DFT results

| Crystal | Space group | System | Theory | Remark | Result |
|---|---|---|---|---|---|
| amorphous In2O3 with one O atom replaced by N | - | 4-fold O site, pre-defect In–O distances 2.10/2.18/2.21/2.22 Å | DD-PBE0 | a learned potential made the glass; not checked against measurements, and a related check on crystals missed; a single hole may be bound too weakly; one site in one model | (+1/0) charge transition level below the CBM 0.10 eV; (0/-1) charge transition level below the CBM 0.63 eV; (+1/0) charge transition level above the VBM 2.43 eV; (0/-1) charge transition level above the VBM 1.90 eV |
| zinc blende Ge0.5Si0.5 | - | Rh replacing Ge | r²SCAN with HSE06 band edges | less sure for a partly filled d or f shell | (+1/0) charge transition level above the VBM 0.36 eV; (+1/0) charge transition level below the CBM 0.73 eV |
| an extra Rh atom in amorphous Ti47N33O20 | - | relaxed from the largest voids, mean over sites | PBEsol on r²SCAN geometries | not checked against measurements; a learned potential made the glass; the glass settled further at some sites | solution energy relative to bulk Rh 0.91 eV |
| RhAl | Pm-3m | free-standing 0.95 nm diameter [100] nanowire, 16 atoms per repeat, as Al8Rh8, 300 K, current along the wire | DFT (r2SCAN) | not checked against measurements | conductance in the ballistic limit 7.12 G₀; ballistic conductance per unit cross-sectional area 0.778 ×10¹⁵ S/m²; ballistic conductance per unit area normalised by its bulk value 1.66; bulk-normalized conductivity (CRTA, same τ as bulk) 1.46 |
| Mo3Al | Pm-3n | off-center O on Mo's site | LAK + defect scattering theory | not checked against measurements; another form has nearly the same energy | specific residual resistivity (dilute limit) 46.0 μΩ cm per at.% |
| Pca2₁ Hf0.5Zr0.5O2 with 6.25% Ge on the cation sites | - | (001) film, -2% biaxial strain, one Hf15Zr15Ge2O64 SQS | r²SCAN+rVV10 | - | average effective coordination number of O 3.3; mean bond length at O sites 2.100 Å |
| hydrogen transfer from cyclo[CCCHCHCH]* to the Sc/Si-terminated ScSi(010) surface (forming cyclo[CCCCHCH]* + H*, axes c < a < b) | - | - | rev-vdW-DF2 | not checked against measurements | ΔrE for separately adsorbed species 0.27 eV |
| the reaction AlH(N(CH3)2)2* → Al(N(CH3)2)2* + H* on Al/Sc-terminated Al3Sc(111) | - | - | harmonic transition-state theory on rev-vdW-DF2 | this method missed its lab check on barriers | decadic logarithm of the forward rate coefficient in s⁻¹ at 200 °C 10.2; decadic logarithm of the forward rate coefficient in s⁻¹ at 300 °C 10.8; decadic logarithm of the forward rate coefficient in s⁻¹ at 400 °C 11.2; log10 kb (s⁻¹ per site, unit coverages) at 300 °C 9.1; log₁₀ of the surface reaction probability per collision from the gas phase at 300 °C 0.0 |
| amorphous form of Ga2O3 | - | Ga atom (bonded to 4 O and 1 H; to 4 O without the defect; 1.96 Å from the defect) at interstitial H (charge -1; as H on metal; nearest metals Ga at 1.6 Å, Ga at 2.0 Å, Ga at 2.7 Å, Ga at 2.8 Å and Ga at 3.2 Å) | LAK on r²SCAN geometries | such values missed their lab check; a learned potential made the glass; usually not the lowest form at this charge; the sign means little, as η is near 1 | ⁷¹Ga C_Q -14.5 MHz |
| H3PO4-assisted hydrolysis of the Si–N bond in the silicon nitride cluster model Si(NHSiH3)(OH)2-NHSiH3 in aqueous solution | - | microsolvated by 3 extra waters, 1 mol/L etchant, associative route | ωB97M-V/SMD//B3LYP-D4 | this method missed its lab check; in ωB97M-V/SMD it lies below a neighboring minimum, so is no barrier from that side | ΔG(separated reactants → TS2) at 25 °C (H transfer) 27.8 kJ/mol |
| bare W(110) | - | ordered monolayer of the carboxylic acid C9H18O2 (R-COOH → RCOO* + ½ H2, R = octyl), 4.72 molecules per nm², 1 per cell | rev-vdW-DF2 | this kind of calculation missed its lab check; such changes were mostly too negative | overlayer-induced change in work function ΔW -2.27 eV |
| amorphous Al2O3 surface with an OH density of 7.2 nm⁻² | - | reaction O-H* + Hf(MeCp)2Me2 → O-Hf(MeCp)2Me* + CH4 (Hf(MeCp)2Me2 = dimethylbis(methylcyclopentadienyl)hafnium), 10 Pa gas pressure, 2.22 nm² cell | transition-state theory on rev-vdW-DF2//r²SCAN+rVV10 | not checked against measurements; one patch of a glass that a learned potential made; the slab has a lower form | −kB d ln k_des/d(1/T) of the gaseous product at 250 °C 0.10 eV; decadic logarithm of the rate constant for release of the gaseous product from the surface in s⁻¹ at 250 °C 12.7 |
| gaseous Ti(OMe)3(SMe)⁺ | - | doublet, cation of: (methanethiolato)trimethoxotitanium | ωB97X-D3(BJ) | - | max. Hirshfeld spin population of one OCH3 group 0.02; Hirshfeld spin population on the methanethiolato ligand 0.95 |
| gas-phase dissociative electron attachment e⁻ + ZrCl3(OPh) → ZrCl2(OPh)⁻ + Cl | - | - | r²SCAN-D4//ωB97X-D3(BJ) | not checked against measurements | 0 K thermochemical limit for the reaction 3.93 eV |
| wz-AlN with a cation-site In concentration of 16.7% | - | fully relaxed, single Al40In8N48 SQS, single domain | DFT (PBEsol) | not checked against measurements | piezoelectric coefficient e33 1.40 C m⁻²; piezoelectric coefficient e31 -0.62 C m⁻²; piezoelectric coefficient e15 -0.38 C m⁻²; e31,eff of a substrate-clamped thin film -1.05 C m⁻² |
| hydrogen loss from adsorbed CH2CCHC (CH2CCHC* → CHCCHC* + H*) on the Ni/Si-terminated NiSi(010) slab with bulk axes b < a < c | - | - | optB88-vdW//rev-vdW-DF2 | not checked against measurements; the surface itself rearranges | ΔrE for separately adsorbed species 0.68 eV |
| BaPb3 | R-3m | r2SCAN structure | r²SCAN with spin–orbit coupling + Boltzmann transport with a constant mean free path | not checked against measurements | transverse orbital magnetoresistance Δρ/ρ at Bλ = 100 T nm (averaged over three axes) 3.5 %; transverse orbital magnetoresistance Δρ/ρ at Bλ = 1000 T nm (averaged over three axes) 91 %; longitudinal Lorentz-force magnetoresistance Δρ/ρ0 (three-axis mean, B × mean free path = 100 T nm) 1.8 %; longitudinal Lorentz-force magnetoresistance Δρ/ρ0 (three-axis mean, B × mean free path = 1000 T nm) 32 % |
| ML MoS2 | - | one impact of a neutral 5 eV H atom, incident along the normal, aimed at a point 0.1 Å from the highest Mo atom, on a line that passes 1.77 Å from S at the top and 1.80 Å from S at the top, slab at 0 K | r²SCAN molecular dynamics | one trajectory, not a mean | maximum H penetration depth (measured from the highest target atom, negative above it) 0.45 Å; closest approach d_min of the incident particle to any Mo atom 1.12 Å; closest approach d_min of the incident particle to any S atom 1.67 Å; maximum recoil energy Er,max of S slab atoms 0.05 eV; maximum recoil energy Er,max of Mo slab atoms 0.22 eV |
| amorphous In-Ga-Zn oxide (In:Ga:Zn = 2:1:1) | - | O atom (neighbours In at 2.02 Å (which has 5 O), In at 2.14 Å (6 O), In at 2.14 Å (6 O)), defect-free, quenched sample 2 | DFT (r2SCAN) | not checked against measurements; a learned potential made the glass | initial-state O 1s core-level binding energy shift relative to the O average in the defect-free film -0.37 eV |
| gaseous RuFCl⁺ | - | quartet, cation of: chlorofluororuthenium | ωB97M-V//ωB97X-D3(BJ) | - | electronic energy of the S = 5/2 state relative to the S = 3/2 state 0.21 eV |
| cubic RuTi | Pm-3m, #221 | Al diffusion by exchange with a vacancy, Ru-site substitutional–vacancy pair, vacancy also on the Ru site | PBEsol on r²SCAN geometries | not checked against measurements; a structure wasn't relaxed in its final electronic state | vacancy–solute binding energy, positive for attraction 0.02 eV |
| solid Ca(C9H19N4)2 (C9H19N4 has SMILES CC(=CC(C)=NN(C)C)[N-]N(C)C) | - | molecular solid, space group: P21/c, formula units per primitive cell: 4 | rev-vdW-DF2 | - | ρ 1.178 g/cm^3; unit-cell length along the unique axis 8.445 Å |
| amorphous form of InGaZnO4 | - | Zn atom (neighbours O at 1.94, 1.96, 1.97 and 2.13 Å; nearest metal Zn at 2.87 Å; 2.11 Å from the defect) at an O vacancy (charge +2; the missing O was bonded to 1 In and 3 Zn; nearest metals Zn at 2.0 Å, Zn at 2.1 Å, In at 2.3 Å, Zn at 2.6 Å and In at 3.2 Å) | LAK on r²SCAN geometries | such values missed their lab check; a learned potential made the glass | ⁶⁷Zn NMR quadrupolar coupling parameter C_Q 23.4 MHz; quadrupolar asymmetry parameter ηQ 0.82 |
| GeSi3 | P-4m2 | I on Ge's site, an ordered alloy, in the growth that favours it most, with chemical potentials relative to the elements of -1.06 eV for I and 0 eV for Ge | r²SCAN with HSE06 band edges | not checked against measurements | defect formation energy at the valence band maximum (q = +2) 4.00 eV; defect formation energy at the valence band maximum (q = +1) 4.26 eV; defect formation energy at the valence band maximum (q = 0) 5.07 eV; defect formation energy at the valence band maximum (q = -1) 6.22 eV; formation energy (EF = Eg/2) 4.72 eV |
| a free-standing (001) film of 6 cation layers cut from monoclinic (P21/c) HfO2 | - | 2×1 cell, bare, doped with 2 Al for Hf and 1 O vacancy per 53 Å² cell, dopants in the outermost cation layer | r²SCAN+rVV10 | not checked against measurements | energy to dissolve Al from α-alumina, with the displaced host cations forming monoclinic HfO2 0.155 eV per Al; Δ(E_vac,near − E_vac,far) on doping (faces near to and far from the dopants) 0.39 eV |
| bare Cu(111) | - | surface Cu atom (bonded to H and 9 Cu, and to Si of the adsorbate; 0.1 Å above the adsorbate-free surface's top heavy atom) beside intact adsorbed SiH3, coverage 1.14 per nm² | r²SCAN+rVV10 | - | bond length d(Cu-H) 1.77 Å; shortest Cu–Cu bond length 2.51 Å; maximum Cu–Cu bond length 2.60 Å; d(Cu–Si_ads) 2.39 Å |
| a vacancy of S beside a vacancy of S in the same plane in free-standing monolayer SnS (puckered) | - | - | r²SCAN+rVV10 with spin–orbit coupling | one charge is never the lowest in HSE06 (negative U); an unsure charge correction; such values missed their lab check | (+2/+1) charge transition level above the VBM 0.53 eV; (+2/+1) charge transition level below the CBM 1.26 eV; position of the +2/+1 defect transition level relative to E_vac -4.43 eV |
| precursor complex in the gas-phase ligand metathesis of SiH3N(CH3)2 with BH3 giving SiH4 and BH2N(CH3)2 | - | singlet state | PW6B95-D3(BJ)//ωB97X-D3(BJ) | not checked against measurements | relative enthalpy ΔH at 298 K (isolated reactants taken as zero) -129.9 kJ/mol |
| Cl-covered Si(110) | - | reaction H(g) + Cl* → HCl(g) (abstraction by a radical) at a surface Si atom, 1.25 nm² cell | transition-state theory on HSE06-D3(BJ)//r²SCAN+rVV10 with a ωB97M-V cluster correction | r2SCAN+rVV10 missed its lab check on barriers; includes the strain of a crowded layer | log10 r (r in s⁻¹ per free site), from the gas phase at 1 Torr and 400 °C 2.2; log10 r (r in s⁻¹ per free site), from the gas phase at 1 Torr and 600 °C 3.1; log10 r (r in s⁻¹ per free site), from the gas phase at 1 Torr and 800 °C 3.6; log10 r (r in s⁻¹ per free site), from the gas phase at 1 Torr and 1000 °C 4.0 |
| the gas-phase ion-pair formation e⁻ + Re(O)H → ReH⁺ + O⁻ + e⁻ | - | - | PBE0-D3(BJ)//ωB97X-D3(BJ) | not checked against measurements; includes a large, rough spin-orbit shift; a ground state's spin is unsure | 0 K thermochemical limit for the reaction 12.22 eV |
| an isolated pair of neutral I and Bi atoms | - | lowest electronic state found, head-on collision, by centre-of-mass energy | scalar-relativistic CCSD(T) | not checked against measurements | distance of closest approach at 300 eV 1.064 Å |
| CH3CH(CH3)NCCH2* → CH3C(CH3)NCCH2* + H* on the Si-terminated NiSi2(111) surface | - | - | rev-vdW-DF2 | this method missed its lab check | activation energy from the adsorbed reactant 0.89 eV; Ea,app (from the gas-phase reactant) -1.35 eV |